We ran RPBE on r2SCAN geometries on B on Ta's site in amorphous Cu50Ta50 (mean over sites) (remark: not checked against measurements; a learned potential made the glass; other atoms move most in some hops; some hops don't start from their lowest state; only 1 site gave a value; sites were chosen for an easy hop of the host's atom) and found that its energy barrier for hopping into an adjacent Ta vacancy is 0.46 eV.